Calculated properties

- oxygen vacancy, low-density amorphous InGaZnO₄, 5.53 g/cc, model 6 (168 atoms/cell): HSE06 + transition-state theory with r2SCAN prefactors (remark: a learned potential made the glass; not checked against measurements) log₁₀(D / cm² s⁻¹) at 100 °C for E_F = E_CBM, including trapping at q = 0 -21.6, log₁₀(D / cm² s⁻¹) at 200 °C for E_F = E_CBM, including trapping at q = 0 -17.3, log₁₀(D / cm² s⁻¹) at 300 °C for E_F = E_CBM, including trapping at q = 0 -14.5, log₁₀(D / cm² s⁻¹) at 400 °C for E_F = E_CBM, including trapping at q = 0 -12.6